Simulation summary

r2SCAN+rVV10 predicts that interstitial B in 2H-WSe2 in P63/mmc (remark: the spin is unsure; a lower state may be missing) has an unpaired electron count at charge +1 of 0.0, an unpaired electron count at charge 0 of 1, an unpaired electron count at charge -1 of 0.0 and a B local moment for q = 0 (PAW sphere) of 0.06 Bohr magnetons.

r2SCAN+rVV10 predicts that a Ta interstitial defect (Ta$_{\mathrm{i}}$) in tellurantimony (Sb$_2$Te$_3$) (remark: the spin is unsure; a lower state may be missing) has an unpaired electron count at charge +3 of 0.0, an unpaired electron count at charge +2 of 1, an unpaired electron count at charge 0 of 1, an unpaired electron count at charge -1 of 0.0, a Ta local moment for q = +2 (PAW sphere) of 0.33 Bohr magnetons and a Ta local moment for q = 0 (PAW sphere) of 0.38 Bohr magnetons.

r2SCAN+rVV10 predicts that Mo-site Rh (Rh$_{\mathrm{Mo}}$) in molybdenite (MoS$_2$) in P6$_3$/mmc (remark: the spin is unsure; a lower state may be missing) has an unpaired electron count at charge -2 of 1 and a Rh local moment for q = -2 (PAW sphere) of 0.16 Bohr magnetons.

r2SCAN predicts that an Ag interstitial defect (Ag$_{\mathrm{i}}$) in alpha-Al$_2$O$_3$ in R$\bar{3}$c (remark: the spin is unsure; a lower state may be missing) has an unpaired electron count at charge -1 of 0.0.